DFT results

| compound | space group | functional | surface energy γ [J/m²] |
|---|---|---|---|
| (331)-oriented cubic YOF surface | F-43m | r²SCAN | 1.1 |